NiPtFeMn [No. 99] | MACE-MPA-0 (machine-learned potential) | formation energy: -0.14 eV/atom
CuF2, sheet | hybrid DFT (HSE06) | calculated band gap: 4.88 eV
wurtzite SiGe [No. 186] | hybrid DFT (HSE06) | calculated band gap: 0.98 eV; vs measured: Si0.5Ge0.5 (alloy, amorphous): optical gap 1.45 eV (film, hydrogenated a-Si,Ge:H, about 50 at.% Ge, glow discharge, Tauc plot)
GeBiSbTe4 [C2/m], -2.4% biaxial strain in the (001) plane | DFT (PBEsol) | calculated band gap: 0.00 eV; vs measured: unstrained GeBiSbTe4 (trigonal, R-3m): band gap 0.2 eV